Calculations on iron(III) niobate (No. 113) with r²SCANh yield a formation energy of -2.4 eV per atom.